Simulation summary

| formula | space group | theory | computed E_g (direct) [eV] |
|---|---|---|---|
| AlSr₃Na₃P₄ | P6₃mc | r2SCAN+rVV10 | 1.40 |